Computed values

With r2SCAN+U, we obtain for In3WO6 (R-3) an enthalpy of formation of -1.81 eV per atom. With r2SCAN+rVV10, we obtain for In5BiSe (P-1, No. 2) an enthalpy of formation of -0.17 eV per atom. With r²SCAN, we obtain for YFeOs (Cmcm, No. 63) an enthalpy of formation of -0.21 eV per atom. Calculations on La3Ru7 (P-1) with r²SCAN yield an enthalpy of formation of 0.01 eV per atom. With r2SCAN+rVV10, we obtain for Cu2Mo2S5 (C2/m) an enthalpy of formation of -0.44 eV per atom. With r²SCAN, we obtain for CaAgSe2 (Fd-3m, No. 227) an enthalpy of formation of -1.00 eV per atom. With r²SCAN, we obtain for Ba2MnAlN3 (P-1, No. 2) an enthalpy of formation of -0.88 eV per atom. Calculations on ZnPtS2 (P-3m1, No. 164) with r2SCAN+rVV10 yield an enthalpy of formation of -0.47 eV per atom. Calculations on ZnSn2Sb2 (C2/m, No. 12) with r2SCAN+rVV10 yield an enthalpy of formation of -0.03 eV per atom. With r²SCAN, we obtain for Co3C2 (C2/m, No. 12) an enthalpy of formation of 0.08 eV per atom. Calculations on MgBeSiO4 (Pc, No. 7) with r²SCAN yield an enthalpy of formation of -3.00 eV per atom. With r2SCAN+rVV10, we obtain for Sr2AgHgSnBi (P3m1, No. 156) an enthalpy of formation of -0.69 eV per atom. Calculations on HfTiMn3Si (P63mc, No. 186) with r²SCAN yield an enthalpy of formation of -0.40 eV per atom. Calculations on MgRu (C2221, No. 20) with r²SCAN yield an enthalpy of formation of -0.05 eV per atom. Calculations on Bi2Ge2Se5 (P-3m1, No. 164) with r2SCAN+D4 yield an enthalpy of formation of -0.28 eV per atom. With r2SCAN+rVV10, we obtain for SbSe2 (C2/m, No. 12) an enthalpy of formation of -0.21 eV per atom.